| formula | symmetry | theory | E_f [eV per atom] |
|---|---|---|---|
| BaMg5Si3 | Cmcm | r2SCAN meta-GGA | -0.27 |